formula & case & functional & remark & result \\
\hline
clean monoclinic HfO2(001) surface & O atom (bonded to H and C, and to Hf of the surface; donating an H bond to O) of intact adsorbed acetic acid, coverage 0.95 per nm² & r2SCAN ΔSCF on r2SCAN+rVV10 geometries & its lab check passed, but had no case like this; the surface is metastable, as it has a lower form; at best metastable, as a reacted form is lower; a bond of the surface opens & O 1s core ionization energy (relative to the vacuum level of the surface with no adsorbate, calibrated using one experimental peak) 538.70 eV; ΔE_B(O 1s) relative to the substrate line 2.65 eV; O 1s core-level shift excluding final-state screening, relative to the same line of the substrate 1.49 eV; ΔBE_final(O 1s) vs. substrate peak 1.16 eV \\
(101)-oriented α-cristobalite SiO2 with a single-silanol surface concentration of 4.9 × 10¹⁴ cm⁻² & surface O atom (bonded to H and Si, and to Al of the adsorbate; donating an H bond to O; 0.1 Å below the adsorbate-free surface's top heavy atom) beside the adsorbed product of the step O-H* + AlMe2Cl → O-AlMeCl* + CH4, coverage 0.61 per nm² & PBEsol ΔSCF on r2SCAN+rVV10 geometries & its lab check passed, but had no case like this; the product may have lower forms & O 1s core ionization energy (relative to the vacuum level of the surface with no adsorbate, calibrated using one experimental peak) 539.89 eV; ΔE_B(O 1s) relative to the substrate line 1.94 eV \\
Al2O3 (amorphous, 7.2 surface OH per nm²) & O atom (in CO2; bonded to C; accepting 2 H bonds from O) of reacted CO2 (turned into CHO3 (with OH from the slab, on Al)), coverage 0.90 per nm² & HSE06 ΔSCF on r2SCAN+rVV10 geometries & one small patch, and a learned potential made the glass; the surface is metastable, as it has a lower form; other products may be lower & O 1s core ionization energy (relative to the vacuum level of the surface with no adsorbate, calibrated using one experimental peak) 537.30 eV; ΔE_B(O 1s) relative to the substrate line 1.31 eV \\